Computed values

TaC (No. 189) by DFT (LDA) → density of states within about 0.2 eV of the Fermi level 0.684 states/eV per atom
In₂Sc₂Al₃N₇ (No. 139), -1.5% biaxial strain in the (001) plane by DFT (PBEsol) → hole mass (harmonic mean over directions) 0.496 m_e, energy relative to the unstrained cell 6.015 meV/atom, mean in-plane stress, positive in tension -6.142 GPa
AlCu₈ (No. 139) by DFT (PBEsol) → lowest optical phonon at the zone centre (negative if imaginary) 143.6 cm⁻¹
TiFeAl (I4mm) by SevenNet-l3i5 (machine-learned potential) (remark: doubtful: it relaxed to a cell whose proportions differ from the given one's by over 8%) → shear modulus (Hill average) 53.80 GPa, Young's modulus (Hill average) 144.2 GPa, elastic constant C11 181.8 GPa, elastic constant C12 127.1 GPa, elastic constant C13 122.7 GPa, elastic constant C33 253.8 GPa
Ru₄RhHf₅ (No. 123), -1% biaxial strain in the (001) plane by DFT (PBEsol) (remark: doubtful) → density of states within about 0.2 eV of the Fermi level 0.404 states/eV per atom
SnAg₂GeSi₂P₆ (No. 1), P1 order with 57% unlike pairs by DFT (PBEsol) → density of states within about 0.4 eV of the Fermi level 0.159 states/eV per atom, energy relative to the P1 order with 71% unlike pairs 1.336 meV/atom
Ni₃Rh₃Fe (No. 107), on the lattice of FeCo3Ni3 by DFT (r2SCAN) → calculated band gap 0.0 eV
FeMnGe (No. 194), at 9 GPa by OFR2 → volume 11 Å³/atom
CsScSe₂ (No. 166) by DFT (PBEsol) → lowest optical phonon at the zone centre (negative if imaginary) 61.77 cm⁻¹
GeBiSe₃ (No. 148) by r²SCAN+D3(BJ) → mean electron mass 0.14 m_e
rutile CrO2 (P42/mnm) by BEEF-vdW (remark: not the ground state) → net moment 0.0 μB/atom; vs lab value: saturation moment per atom 0.667 μB (rutile)
B₂O₃-I by DFT (LDA) → calculated band gap 6.4 eV; vs lab value: band gap 9.0 eV (α, hexagonal)